Calculations on In2PSb (P-4m2) with DFT (PBEsol) yield a Debye temperature from elastic wave velocities of 229.4 K. Calculations on Hf3Zr3C2N2 (No. 155) (superlattice period 1 + 1) with DFT (PBEsol) yield a mean atomic volume of 14.3 Å^3/atom. Calculations on PdPtGeSi (No. 31) (superlattice period 2 + 2) with DFT (PBEsol) yield a DOS within ~0.4 eV of EF of 0.257 states/eV per atom. Calculations on InAlSbAs (No. 156) (superlattice period 2 + 2) with DFT (PBEsol) yield a mean atomic volume of 28.6 Å^3/atom. With DFT (LDA), we obtain for a free-standing 2D crystal of HfSTe (2L, θ = 180°, S atop Hf) a vacuum work function of 5.55 eV. Calculations on a free-standing 2D crystal of molybdenum diselenide (parallel-stacked bilayer, Se on top of Mo) with PBE+D3(BJ) yield an interlayer binding energy of the bilayer of 0.536 J m-2. With SevenNet-0 (machine-learned potential), we obtain for Zr3Nb3Hg2 (P321) (3 + 3 superlattice) a Hill shear modulus of 25.04 GPa, a Hill-averaged Young's modulus of 69.88 GPa, an isotropic Poisson ratio (VRH) of 0.396, a longitudinal wave velocity of the polycrystalline aggregate of 3.861 km/s, a shear sound speed (polycrystalline) of 1.605 km/s and a Debye temperature from elastic wave velocities of 198.0 K. With mBJ, we obtain for CuPt-ordered Ga0.5Al0.5As a theoretical energy band gap of 1.53 eV.